ordered Sr0.5Ca0.5S3 [C2] | r2SCAN | first-order pressure coefficient of the electronic gap -46.6 meV/GPa | theoretical band gap volume deformation potential 1.67 eV | theoretical V(∂E_g^dir/∂V) 1.67 eV | bulk modulus under hydrostatic loading 35.8 GPa